Computed values

Co2NiRuSi8 (P4/mmm), aluminum atom occupying a cobalt lattice site (Al_Co), 1 in 4 | PBEsol | DOS within ~0.4 eV of EF: 0.278 states/eV per atom
WMo2C3 (P-6m2), Hf substituting for W, 1 in 4 | r2SCAN | DOS within ~0.4 eV of EF: 0.277 states/eV per atom
Bi2Cs (Fd-3m), cadmium atom occupying a bismuth lattice site (Cd_Bi), 1 in 16 | LDA | DOS within ~0.4 eV of EF: 0.438 states/eV per atom
S4TaW (P-6m2), niobium atom occupying a tantalum lattice site (Nb_Ta), 1 in 4 | PBE+D3(BJ) | DOS within ~0.4 eV of EF: 0.336 states/eV per atom
A15 AlV3, gallium atom occupying an aluminum lattice site (Ga_Al), 1 in 8 | PBE | DOS within ~0.4 eV of EF: 1.467 states/eV per atom | spin polarisation near the Fermi level: -7.20 % | total magnetic moment per cell: 7.931 μ_B | maximum local spin moment: 0.261 μ_B
C14 Mg2Sr | r2SCAN | DOS within ~0.4 eV of EF: 0.661 states/eV per atom
S2SeSn2Te (P3m1), bismuth atom occupying a tin lattice site (Bi_Sn) (next to 3 Se and 3 Te), under -0.75% of biaxial strain in the (0001) plane (on the ordered crystal's own axes), 12.5% Bi | PBE+D3(BJ) | DOS within ~0.4 eV of EF: 0.316 states/eV per atom
MoSiTi (Ima2), aluminum atom occupying a silicon lattice site (Al_Si), 1 in 8 | r²SCAN+D3(BJ)-ATM | DOS within ~0.4 eV of EF: 0.710 states/eV per atom
As4FeNi (R-3m), phosphorus atom occupying an arsenic lattice site (P_As) (4-fold site), 1 in 16 | MS2 | DOS within ~0.4 eV of EF: 0.485 states/eV per atom
Hf2Zr4CN5 (C2/m) | PBEsol | DOS within ~0.4 eV of EF: 0.290 states/eV per atom | excess enthalpy over a mechanical mixture of C2/m Hf6CN5 and C2/m Zr6CN5: -5.753 meV atom⁻¹
TiSnTe4 (P3m1), Ga substituting for Sn, 1 in 4 | PBE+D3(BJ) | DOS within ~0.4 eV of EF: 0.582 states/eV per atom
NbSSe, phosphorus atom occupying a selenium lattice site (P_Se) in a sheet, 14.3% P | PBEsol | DOS within ~0.4 eV of EF: 0.658 states/eV per atom
In3N4Y (Pm-3m), neutral vacant yttrium site (Va_Y), 32-atom cell | LDA (remark: doubtful) | DOS within ~0.4 eV of EF: 0.429 states/eV per atom
MoS4V (P-6m2), arsenic atom occupying a sulfur lattice site (As_S) (next to 3 Mo), 25% As | LDA | DOS within ~0.4 eV of EF: 0.703 states/eV per atom
ordered Sn0.5Ge0.25Si0.25 (P3m1) | LDA | DOS within ~0.4 eV of EF: 0.139 states/eV per atom
CoAl4 (R-3m), Mn substituting for Co, 25% Mn | PBEsol | DOS within ~0.4 eV of EF: 0.520 states/eV per atom | spin polarisation near the Fermi level: -14.50 % | total magnetic moment per cell: 4.446 μ_B | maximum local spin moment: 2.688 μ_B
Mn3Co3Sn2 (Amm2), Ti substituting for Mn (site 1 of 2), 16.7% Ti | r2SCAN (remark: doubtful) | DOS within ~0.4 eV of EF: 0.638 states/eV per atom | spin polarisation near the Fermi level: -37.85 % | total magnetic moment per cell: 25.72 μ_B | maximum local spin moment: 3.370 μ_B
ZrTa4C5 (I4/m), neutral O interstitial, 30-atom cell | PBE | DOS within ~0.4 eV of EF: 0.274 states/eV per atom
NbZr3O8 (Pmm2), neutral O vacancy (site 3 of 6), 24-atom cell | PBE (remark: doubtful) | DOS within ~0.4 eV of EF: 0.306 states/eV per atom
Ba2FeTaO6 (barium iron tantalate) (P4/mmm), hydrogen atom occupying an oxygen lattice site (H_O) (next to 2 Fe), 16.7% H | revTPSS | DOS within ~0.4 eV of EF: 0.133 states/eV per atom | spin polarisation near the Fermi level: -47.91 %
As4La3Y (I4/mmm) | PBE | DOS within ~0.4 eV of EF: 0.139 states/eV per atom
MoS4Zr (Pmmn), hafnium atom occupying a zirconium lattice site (Hf_Zr), 1 in 4 | PBEsol | DOS within ~0.4 eV of EF: 0.564 states/eV per atom
ordered Hf0.8Zr0.2N (R-3m), neutral vacant nitrogen site (Va_N) (site 3 of 3), 30-atom cell | LAK | DOS within ~0.4 eV of EF: 0.306 states/eV per atom
EuSn3 (P4/mmm) | r2SCAN | DOS within ~0.4 eV of EF: 0.652 states/eV per atom | maximum local spin moment: 6.806 μ_B